conversion of [SnF₃(OH)₃]²⁻ and HF to [SnF₄(OH)₂]²⁻ and H₂O in the aqueous phase by ωB97M-V/SMD//B3LYP-D4 with 12 explicit outer waters (remark: not checked against measurements, and ωB97M-V/SMD's mean absolute error on binding constants is 1.8 log units) => common logarithm of the reaction equilibrium constant at 25 °C 5.7, standard reaction free energy ΔG° at 25 °C -32.7 kJ/mol
aqueous-phase ligand exchange between [Zr(OH)₄(H₂O)₂] and H₃PO₄ yielding [Zr(HPO₄)(OH)₂(H₂O)₃] + H₂O, ligand, in any protonation state: phosphate by ωB97M-V/SMD//B3LYP-D4 with no outer waters (remark: not checked against measurements, and ωB97M-V/SMD's mean absolute error on binding constants is 8.1 log units) => common logarithm of the reaction equilibrium constant at 25 °C 10.8, standard reaction free energy ΔG° at 25 °C -61.5 kJ/mol
aqueous ligand substitution [TaF₂(OH)₄]⁻ + HF → [TaOF₃(OH)(H₂O)]⁻ + H₂O by r2SCAN-D4/SMD//B3LYP-D4 with no outer waters (remark: not checked against measurements, and ωB97M-V/SMD's mean absolute error on binding constants is 8.1 log units) => common logarithm of the reaction equilibrium constant at 25 °C 10.3
aqueous-phase ligand exchange between [Sn(OH)₄(H₂O)₂] and C₂H₄O₂ yielding [Sn(C₂H₃O₂)(OH)₃(H₂O)₂] + H₂O, ligand, in any protonation state: acetate by r2SCAN-D4/SMD//B3LYP-D4 with 12 explicit outer waters (remark: not checked against measurements, and ωB97M-V/SMD's mean absolute error on binding constants is 1.8 log units) => common logarithm of the reaction equilibrium constant at 25 °C 3.2
aqueous complexation of [Ge(OH)₄] by HF to produce [GeF(OH)₃(H₂O)] by ωB97M-V/SMD//B3LYP-D4 with 12 explicit outer waters (remark: not checked against measurements, and ωB97M-V/SMD's mean absolute error on binding constants is 1.8 log units) => common logarithm of the reaction equilibrium constant at 25 °C 3.4, standard reaction free energy ΔG° at 25 °C -19.2 kJ/mol
conversion of [SiO₂(OH)₂]²⁻ and C₄H₆O₅ to [Si(C₄H₃O₅)(OH)₃]²⁻ and H₂O in the aqueous phase, ligand, in any protonation state: L-malate by ωB97M-V/SMD//B3LYP-D4 with no outer waters (remark: not checked against measurements, and ωB97M-V/SMD's mean absolute error on binding constants is 8.1 log units) => common logarithm of the reaction equilibrium constant at 25 °C 24.4, standard reaction free energy ΔG° at 25 °C -139.2 kJ/mol
aqueous complexation of [Sb(OH)₃] by C₂H₄O₂ to produce [Sb(C₂H₃O₂)(OH)₂(H₂O)], ligand, in any protonation state: acetate by ωB97M-V/SMD//B3LYP-D4 with 12 explicit outer waters (remark: not checked against measurements, and ωB97M-V/SMD's mean absolute error on binding constants is 1.8 log units) => common logarithm of the reaction equilibrium constant at 25 °C 1.2, standard reaction free energy ΔG° at 25 °C -6.9 kJ/mol
binding of C₂H₄O₂ to [TiO(OH)₄]²⁻ in water to give [TiO(C₂H₃O₂)(OH)₃(H₂O)]²⁻, ligand, in any protonation state: acetate by ωB97M-V/SMD//B3LYP-D4 with 12 explicit outer waters (remark: not checked against measurements, and ωB97M-V/SMD's mean absolute error on binding constants is 1.8 log units) => common logarithm of the reaction equilibrium constant at 25 °C 4.8, standard reaction free energy ΔG° at 25 °C -27.4 kJ/mol
aqueous ligand substitution [VO₂(OH)₂]⁻ + HF → [VO₂F(OH)]⁻ + H₂O by LC-ωPBE-D3(BJ)/SMD//B3LYP-D4 with no outer waters (remark: not checked against measurements, and ωB97M-V/SMD's mean absolute error on binding constants is 8.1 log units) => common logarithm of the reaction equilibrium constant at 25 °C 8.6
aqueous ligand substitution [Sb(HO₂)(OH)₅]⁻ + H₂O₂ → [Sb(HO₂)₂(OH)₄]⁻ + H₂O, ligand, in any protonation state: peroxide by ωB97M-V/SMD//B3LYP-D4 with no outer waters (remark: not checked against measurements, and ωB97M-V/SMD's mean absolute error on binding constants is 8.1 log units) => common logarithm of the reaction equilibrium constant at 25 °C -1.0, standard reaction free energy ΔG° at 25 °C 5.8 kJ/mol
aqueous equilibrium [WO3(OH)]⁻ + C2H4O2 + H2O ⇌ [WO2(C2H3O2)(OH)2(H2O)]⁻, ligand, in any protonation state: acetate by ωB97M-V/SMD//B3LYP-D4 with no outer waters (remark: not checked against measurements, and ωB97M-V/SMD's mean absolute error on binding constants is 8.1 log units) => common logarithm of the reaction equilibrium constant at 25 °C -0.8, standard reaction free energy ΔG° at 25 °C 4.4 kJ/mol
the aqueous equilibrium [Ge(OH)4] + C2H5NO2 ⇌ [Ge(C2H4NO2)(OH)3] + H2O, ligand, in any protonation state: acetohydroxamate by PBE0-D3(BJ)/SMD//B3LYP-D4 with no outer waters (remark: not checked against measurements, and ωB97M-V/SMD's mean absolute error on binding constants is 8.1 log units) => common logarithm of the reaction equilibrium constant at 25 °C 1.9
the aqueous equilibrium [B(OH)4]⁻ + H2O2 ⇌ [B(HO2)(OH)3]⁻ + H2O, ligand, in any protonation state: peroxide by ωB97M-V/SMD//B3LYP-D4 with 12 explicit outer waters plus a DLPNO-CCSD(T) correction found without them (remark: not checked against measurements, and ωB97M-V/SMD's mean absolute error on binding constants is 1.8 log units) => common logarithm of the reaction equilibrium constant at 25 °C 0.8
aqueous equilibrium [VO(OH)3] + H2O2 + H2O ⇌ [VO(O2)(OH)(H2O)3], ligand, in any protonation state: peroxide by ωB97M-V/C-PCM//B3LYP-D4 with no outer waters (remark: not checked against measurements, and ωB97M-V/SMD's mean absolute error on binding constants is 8.1 log units) => common logarithm of the reaction equilibrium constant at 25 °C -4.5
aqueous-phase ligand exchange between [Si(OH)₄] and C₂H₄O₂ yielding [Si(C₂H₃O₂)(OH)₃] + H₂O, ligand, in any protonation state: acetate by DLPNO-CCSD(T)/CBS//B3LYP-D4 plus ωB97M-V/SMD solvation with no outer waters (remark: not checked against measurements, and ωB97M-V/SMD's mean absolute error on binding constants is 8.1 log units) => common logarithm of the reaction equilibrium constant at 25 °C -3.3
reaction [Zr(OH)₄(H₂O)₂] + Cl⁻ + H⁺ ⇌ [ZrCl(OH)₃(H₂O)₂] + H₂O in aqueous solution by ωB97M-V/SMD//B3LYP-D4 with 12 explicit outer waters plus a DLPNO-CCSD(T) correction found without them (remark: not checked against measurements, and ωB97M-V/SMD's mean absolute error on binding constants is 1.8 log units) => common logarithm of the reaction equilibrium constant at 25 °C 4.1